Calculated properties

When PbZn3SSe3 (Pmm2) is calculated with r²SCAN, the E_f is -0.69 eV atom⁻¹.
We ran BLYP on S at the Sb position (S_Sb) in tetragonal Ga4GeSb2Se (I-42m) (1 of 10 replaced) and found that its calculated highest occupied to lowest unoccupied eigenvalue gap is 0.000 eV.
When the (11-20) surface plane of rhombohedral AlInAg6 (R-3) (3.8 Å thick film) is calculated with HSE, the calculated electronic band gap is 0.00 eV.
We ran MS1 on a (111)-oriented slab of Ti3Te (approximately 7 Å thick, with Zr on the outermost Ti sites) and found that its E_vac − EF is 3.84 eV.
We ran GGA-PBEsol on the (100) surface plane of orthorhombic Ba3Ge4 (Immm) (6.4 Å thick film) and found that its N(E) within ~0.2 eV of EF is 0.593 states/eV per atom.
We ran GGA-PBEsol on orthorhombic Ca2CdSbBi (Cmc21) and found that its cell volume per atom is 29.2 Å3/atom.
When neutral interstitial Tl (Tl_i) in trigonal TlBaO6I (P312) (27 atoms/cell) is calculated with HSE, the maximum host-atom displacement is 1.054 angstrom.
We ran r²SCAN+SOC on monoclinic HfCu2S2Se (C2/m) (remark: doubtful: it includes the strain energy of another functional's geometry) and found that its E_f is -0.97 eV atom⁻¹.
When the (101) surface of Zr4NiBi2 (I4/mcm) (11.5 Å film) is calculated with LDA (remark: doubtful: it includes the strain energy of another functional's geometry), the surface energy is 1.59 J/m².
When hexagonal PtZrSi (P63mc) is calculated with GGA-PBEsol, the bulk elastic modulus is 174 GPa.
We ran HSE on orthorhombic Zn2CdSTeSe (I212121) and found that its crystallographic density Dx is 5.789 g/cm^3, its nearest-neighbor distance averaged over all atoms is 2.536 angstrom, its a is 4.102 angstrom, its lattice constant b is 7.080 angstrom, its c-axis lattice parameter is 19.03 angstrom and its mean Te–neighbor distance (4 nearest neighbors) is 2.736 angstrom.
We ran r²SCAN+rVV10 on a sheet of Ga2SeS (Pm) (2 layers) and found that its electron affinity χ is 3.72 eV.
When hexagonal NbHfCS (P-6m2) is calculated with HISS, the N(E) within ~0.4 eV of EF is 0.264 states/eV per atom.
When YCuMoWO8 (P1) is calculated with r²SCAN, the effective mass of electrons is 1.85 m_e.
When orthorhombic Mo2W3GeSi9 (Fmm2) is calculated with HSE, the N(E) within ~0.4 eV of EF is 0.067 states/eV per atom.
We ran r²SCAN on the (11-20) surface of CsGaBiH (P3m1) (6.8 Å film) and found that its electron affinity χ is 2.37 eV.